Computed values

SrCa2S3 in Immm, #71; DFT-r2SCAN; frequency of the strongest IR mode: 221 1/cm; integrated intensity of the strongest infrared absorption band: 691 km/mol; sum of infrared (IR) band intensities: 2482 km/mol; highest polar longitudinal optical phonon frequency: 333 1/cm
NaSm3SiS7 in P63; DFT-r2SCAN; frequency of the strongest IR mode: 250 1/cm; integrated intensity of the strongest infrared absorption band: 981 km/mol; sum of infrared (IR) band intensities: 5478 km/mol; highest polar longitudinal optical phonon frequency: 570 1/cm
Sr4AlRuO8 in Cmmm, #65; r2SCAN and HSE06; frequency of the strongest IR mode: 353 1/cm; integrated intensity of the strongest infrared absorption band: 2191 km/mol; sum of infrared (IR) band intensities: 13740 km/mol; highest polar longitudinal optical phonon frequency: 755 1/cm
C3H12Li2N6O7S in C2/c, #15; r2SCAN+rVV10 and r2SCAN; frequency of the strongest IR mode: 3590 1/cm; integrated intensity of the strongest infrared absorption band: 1420 km/mol; sum of infrared (IR) band intensities: 19606 km/mol; highest polar longitudinal optical phonon frequency: 3608 1/cm
HoP5 in P21/m; DFT-r2SCAN; frequency of the strongest IR mode: 479 1/cm; integrated intensity of the strongest infrared absorption band: 182 km/mol; sum of infrared (IR) band intensities: 651 km/mol; highest polar longitudinal optical phonon frequency: 485 1/cm
Sr2ZnIrO6 in I4/m; r2SCAN and HSE06; frequency of the strongest IR mode: 619 1/cm; integrated intensity of the strongest infrared absorption band: 3369 km/mol; sum of infrared (IR) band intensities: 10150 km/mol; highest polar longitudinal optical phonon frequency: 742 1/cm
MgGaVO4 in P4122, #91; r2SCAN+U and HSE06; frequency of the strongest IR mode: 446 1/cm; integrated intensity of the strongest infrared absorption band: 1482 km/mol; sum of infrared (IR) band intensities: 5022 km/mol; highest polar longitudinal optical phonon frequency: 771 1/cm
beta-NiC2O4; r2SCAN+U and HSE06; frequency of the strongest IR mode: 1616 1/cm; integrated intensity of the strongest infrared absorption band: 2586 km/mol; sum of infrared (IR) band intensities: 4146 km/mol; highest polar longitudinal optical phonon frequency: 1767 1/cm